First-principles data

ordered Ga0.6Al0.4As0.8Sb0.2 (Imm2)
functional: DFT-PBEsol
hole effective mass (harmonic mean over directions): 0.117 m_e
Voigt–Reuss–Hill shear modulus: 38.50 GPa
E_Hill: 96.68 GPa
Poisson's ratio (Hill): 0.256
hardness (Vickers, empirical estimate): 5.813 GPa

SrHSI (P63mc)
functional: HLE16
remark: doubtful
hole effective mass (harmonic mean over directions): 1.669 m_e

ordered NaBeAs0.75P0.25 (I4mm)
functional: r²SCAN-L
hole effective mass (harmonic mean over directions): 0.346 m_e
mixing energy relative to NaBeP and NaBeAs in the P4/nmm structure: 1.946 meV atom⁻¹

SrHfNbVO8 (Cm)
functional: HLE17
hole effective mass (harmonic mean over directions): 2.918 m_e

Ge1 Pb2 S1 Se2 (Imm2)
functional: DFT (LDA)
remark: doubtful: the gap is so narrow that the bands may be inverted
hole effective mass (harmonic mean over directions): 0.130 m_e

Al1 B3 P3 Sb1 (Cm)
functional: HLE16
hole effective mass (harmonic mean over directions): 0.306 m_e

Zn2Ga2O5 (R3m)
functional: r²SCAN+D4
hole effective mass (harmonic mean over directions): 1.310 m_e

Bi1 In4 S12 Sb3 (Pm)
functional: r²SCAN+D3(BJ)-ATM
remark: doubtful
hole effective mass (harmonic mean over directions): 1.357 m_e

GaAl6As7 (R3m)
functional: DFT (LDA)
hole effective mass (harmonic mean over directions): 0.235 m_e

Al2 N3 Sc1 (I-4m2)
functional: DFT-r2SCAN
remark: doubtful
hole effective mass (harmonic mean over directions): 1.771 m_e

Li3 S3 Ta1 Te1 (R3m)
functional: LAK
hole effective mass (harmonic mean over directions): 1.886 m_e

RbK4AuP2 (R-3m)
functional: vdW-DF-cx
remark: doubtful
hole effective mass (harmonic mean over directions): 1.604 m_e

Be1 Mg4 Se2 Te3 (Imm2)
functional: DFT-r2SCAN
remark: doubtful
hole effective mass (harmonic mean over directions): 0.566 m_e

Pb5 Se3 Sn1 Te3 (P3m1)
functional: TASK
remark: doubtful
hole effective mass (harmonic mean over directions): 0.143 m_e

ordered Ga0.75Al0.25Sb0.5As0.5 (Pm)
functional: TASK
hole effective mass (harmonic mean over directions): 0.178 m_e

ordered Mg1.5Zn0.5SiS4 (R-3m)
functional: DFT-r2SCAN
hole effective mass (harmonic mean over directions): 0.723 m_e
maximum zone-centre vibrational frequency of the computational cell: 473.5 cm^-1
mixing energy relative to Mg2SiS4 and Zn2SiS4 in the Fd-3m structure: 2.708 meV atom⁻¹

Bi1 Cs1 F4 Fr2 H2 (I4/mmm)
functional: DFT-r2SCAN
hole effective mass (harmonic mean over directions): 0.692 m_e

Au1 Ca2 N1 (R3m)
functional: DFT-r2SCAN
remark: doubtful: two programs disagree under PBEsol
hole effective mass (harmonic mean over directions): 3.203 m_e

Ga2 S5 Zn2 (P-3m1)
functional: BEEF-vdW
hole effective mass (harmonic mean over directions): 0.811 m_e

Ag3 Al1 Ga2 Se6 (P31m)
functional: DFT-r2SCAN
hole effective mass (harmonic mean over directions): 0.464 m_e

ordered Hg0.6Zn0.4Se0.4Te0.6 (Imm2)
functional: TASK
remark: doubtful: the gap is so narrow that the bands may be inverted
hole effective mass (harmonic mean over directions): 0.087 m_e

ordered Mg0.25Zn0.75Se (P-4m2)
functional: r²SCAN+D3(BJ)
hole effective mass (harmonic mean over directions): 0.354 m_e

ordered CdS0.25Se0.5Te0.25 (R3m)
functional: MN15-L
hole effective mass (harmonic mean over directions): 0.260 m_e

Ag3 Al2 Ga1 O6 (C2/m)
functional: DFT-r2SCAN
remark: doubtful
hole effective mass (harmonic mean over directions): 0.972 m_e